Calculated properties

Within LAK on r2SCAN geometries, an In atom (bonded to 5 O; 2.51 Å from the defect) at interstitial H (charge -1; as a hydroxyl; nearest metals Ga at 2.4 Å, In at 2.5 Å, Zn at 2.7 Å, In at 2.9 Å and In at 3.0 Å) in InGaZnO₄ (amorphous, low density, 4.75 g/cm³) (remark: such values missed their lab check, which had only other elements; a learned potential made the glass; metals trap two of the electrons, and in HSE06 such forms are almost never as stable as charge +1) is found to have a quadrupole coupling C_Q of ¹¹⁵In of -169 MHz.
Within r2SCAN, Mn diffusion by exchange with a vacancy in TiC (space group #225) (substitutional on the C site, paired with V_C) is found to have a Bader charge of Mn (at the transition state) of 0.10 e, a magnetic moment of Mn (at the transition state) of 0.86 μB, a relaxation volume (at the transition state) of 14.8 Å³, a shortest Mn-C distance (at the transition state) of 1.91 Å and a shortest Mn-Ti distance (at the transition state) of 2.01 Å.
Within r2SCAN, H interstitial in amorphous In-Zn-O (In:Zn = 1:1) (sample #7 (162 atoms), Fermi level at the CBM, relative to ½H₂) (remark: a learned potential made the glass; the activation energy is too high, to judge by measurements) is found to have a lowest formation energy plus long-range migration barrier (charge +1) of -0.39 eV.
Within HSE06-D3(BJ) on r2SCAN+rVV10 geometries, an individual Cl₂ molecule on an unsupported, one-atom-thick h-BN membrane perforated by removing one six-atom ring, with each of the 6 rim atoms bonded to one hydrogen atom (physisorbed configuration) (remark: the molecule can also react with the sheet) is found to have a calculated gap between the filled and empty levels at Γ (in a periodic sheet of 72 atoms) of 3.58 eV.
the breakdown of surface-bound CH₃OH to adsorbed CH₃ and OH fragments on (010)-oriented ScSi (Sc/Si surface termination, unit cell edges c < a < b) was studied in harmonic transition-state theory on optB88-vdW//rev-vdW-DF2 (remark: the same calculation in rev-vdW-DF2 missed its lab check on barriers), where its log10 of the reaction probability per collision from the gas (300 °C) equals -1.0.
O_i near the a-HfO₂/a-InGaZn₄O₇ interface (2.8 Å into the amorphous InGaZn4O7 from interface 1, bonded to 1 In + 1 O + 1 Zn at charge +1, bonded to 1 Ga + 3 Zn at charge -2) was studied in HSE06 (remark: one site in one model; a metastable level; the glass itself may hold the carrier; the defect moves or rebonds away from this site; its depth differs with its charge; this method missed its lab check), where its transition level above valence band of amorphous InGaZn4O7 (0/-1) equals 2.18 eV, its transition level below conduction band of amorphous InGaZn4O7 (0/-1) equals 0.30 eV, its transition level above valence band of amorphous HfO2 (0/-1) equals 1.87 eV, its transition level below conduction band of amorphous HfO2 (0/-1) equals 3.68 eV, its transition level above valence band of amorphous InGaZn4O7 (-1/-2) equals 1.69 eV and its transition level below conduction band of amorphous InGaZn4O7 (-1/-2) equals 0.78 eV.
A W vacancy defect in tungstenite (WS₂) (space group #194) (2H stacking, cell parameters taken from experiment, defect charge 0) was studied in r2SCAN (remark: such values missed their lab check, which had only other elements), where its initial-state S 2p binding-energy shift from the perfect crystal (mean over 5 atoms 2.4 Å from the defect's centre, the lower in value of 2 sorts there) equals -0.73 eV, its initial-state S 2p binding-energy shift from the perfect crystal (one atom 2.4 Å from the defect's centre, the higher in value of 2 sorts there) equals -0.69 eV, its initial-state W 4f binding-energy shift from the perfect crystal (mean over 6 atoms 3.2 Å from the defect's centre) equals 0.25 eV and its initial-state S 2p binding-energy shift from the perfect crystal (mean over 4 atoms 3.9 Å from the defect's centre) equals 0.11 eV.
the reaction [SiO(OH)₃]⁻ + C₂H₆O₂ ⇌ [SiO(C₂H₅O₂)(OH)₂]⁻ + H₂O in aqueous solution (ligand, in any protonation state: ethylene glycol) was studied in ωB97M-V/C-PCM//B3LYP-D4 with no outer waters (remark: not checked against measurements, and ωB97M-V/SMD's mean absolute error on binding constants is 8.1 log units), where its log10 of the equilibrium constant at 25 °C equals 1.5.
Within r2SCAN+rVV10//rev-vdW-DF2, the reaction NH* + O* → OH* + N* on Mo/Si-terminated tetragonal MoSi2(110) (remark: the same calculation in rev-vdW-DF2 missed its lab check) is found to have an activation barrier from the separately adsorbed reactants of 1.19 eV.
a lone Ta adatom at a square-microfaceted A step on Co(0001) was studied in transition-state theory on RPBE (remark: the same calculation in r2SCAN+rVV10 missed its lab check on barriers; the prefactor is assumed, and may be tenfold off; only a scale, as the barrier is under 3 kT), where its rate per path of descending the step by exchange (400 °C) equals 1.5e+11 s⁻¹.
Within rev-vdW-DF2//r2SCAN+rVV10, the reaction O-H* + HfCp(OMe)3 → O-Hf(OMe)3* + CpH (HfCp(OMe)3 = (cyclopentadienyl)trimethoxohafnium) on amorphous MoO3 with 4.1 OH per nm² (a model of molybdenum's native oxide) (1.46 nm² cell) (remark: r2SCAN+rVV10 missed its lab check on barriers; includes a rearrangement of the surface; one patch of a glass that a learned potential made) is found to have an activation barrier (from the adsorbed state) of 0.96 eV.
Within r2SCAN, Si-site vacancy at the core of the C-core basal 30° partial (Shockley type) in SiC (space group #186) (4H polytype, Burgers vector 1/3⟨1-100⟩, line along ⟨11-20⟩, glide plane (0001), core structure: glide set, with its core atoms paired along the line, one defect per 12.3 Å of line) (remark: not checked against measurements; a neighbour fills the vacancy at the core or in the bulk) is found to have a transition level above the bulk valence band (+1/0, at the core) of 0.99 eV, a transition level above the bulk valence band (0/-1, at the core) of 1.66 eV, a transition level above the bulk valence band (+2/+1, in the bulk) of 0.93 eV, a transition level above the bulk valence band (+1/-1, in the bulk) of 1.42 eV, a transition level above the bulk valence band (-1/-2, in the bulk) of 2.01 eV and a transition level above the bulk valence band (-2/-3, in the bulk) of 2.33 eV.
NH decomposition (NH* → H* + N*) over Rh(111) already covered by 7.9 NH per nm² (in-plane cell area 1.01 nm²) was studied in rev-vdW-DF2 (remark: the layer rearranges into a higher form than its reference, and a lower one may exist), where its N-H distance in the transition state (breaking bond) equals 1.48 Å, its magnitude of the transition state's imaginary frequency (rigid slab) equals 1060 cm-1, its net Bader charge on the adsorbate in the transition state equals -0.59 e and its zero-point correction to the forward barrier equals -0.17 eV.
the Si-N bond-breaking reaction in wet etching of silicon nitride (modeled as a Si(OH)₃-NHSiH₃ cluster) by aqueous OH⁻ with N(CH₃)₄⁺ (microsolvated by 3 additional H2O, c(preassociated etchant) = 1 mol/L, competing associative path, not the lowest path found) was studied in LC-ωPBE-D3(BJ)/SMD//B3LYP-D4 (remark: this method missed its lab check; ωB97M-V's Si-N barriers are far below those from measured etch rates), where its Gibbs energy barrier at 25 °C (largest rise from the reactants or any minimum reached first) equals 65.7 kJ/mol.
Within r2SCAN-D4//PBE0-D3(BJ), the gas-phase reaction TiCl4 + H2 → TiHCl3 + HCl (remark: not checked against measurements) is found to have a reaction enthalpy at 298 K of 180.0 kJ/mol.
A Ga atom (bonded to 4 O; 3.64 Å from the defect) at interstitial H (charge -1; as a hydroxyl; nearest metals Ga at 2.5 Å, Zn at 2.5 Å, Ga at 2.6 Å, In at 3.0 Å and Zn at 3.4 Å) in amorphous In-Ga-Zn oxide (In:Ga:Zn = 1:3:2) was studied in LAK on r2SCAN geometries (remark: such values missed their lab check; a learned potential made the glass; metals trap two of the electrons, and in HSE06 such forms are almost never as stable as charge +1), where its quadrupole coupling C_Q of ⁷¹Ga equals 15.3 MHz.